Computed values

Compound  Space group  Case  expt.  Method  Remark  Ionization energy [eV]
CuInS2  Pna21  (010) surface, 7.7 Å film  CuInS2 (I-42d): ionisation energy = 5.05 eV  HISS  -  6.35
GaAlSe₃  -  Ge_Ga in a sheet, site fraction 1/6  -  HSE06  doubtful  5.56
Cr₂TeO₆(001) slab  P4₂/mnm, tetragonal  slab thickness = 13.7 Å  -  HSE03  -  8.17
SnGeSSe  P21/m  sheet, 2 layers  -  SCAN  -  4.96
Cd3Zn2S3Te2  I-4m2  (100) surface, 4.2 Å film  -  N12  -  4.96
SrHOI(010) slab  Pnma, orthorhombic  slab thickness = 10.5 Å  -  HSE06  -  5.88
Pb₄CdTe₅(100) slab  C2/m, monoclinic  slab thickness = 11.6 Å  -  HSE06  -  4.76
YNiF5  C2/c  (100) surface, 8.1 Å film  -  r2SCAN+rVV10  not the ground state  7.53
Cs2TlMnCl6  Fm-3m  (110) surface, 7.5 Å film  -  PBEsol  -  5.37
InGaSe₃  P2₁/m, monoclinic  free-standing 2D crystal, 2 layers thick  -  HSE06+D3(BJ)  -  6.58
LaYO₃(10-11) slab  P6/mmm, hexagonal  slab thickness = 12.1 Å  -  HSE12  -  5.03
CdClI  P21/m  sheet, 1 layer  -  r2SCAN+D3(BJ)  -  6.73
lithium azide (LiN3)  C2/m  (010) surface, 9.9 Å film  -  HSE06  -  6.68
CsAu₂P(010) slab  Cmcm, orthorhombic  slab thickness = 21.6 Å  -  HSE12s  -  3.50
SrGeF₆(11-20) slab  R-3m, rhombohedral  slab thickness = 7.1 Å  -  BEEF-vdW  -  9.82
SrMg2O3  Immm  (100) surface, 10.0 Å film  -  SCAN+rVV10  -  4.73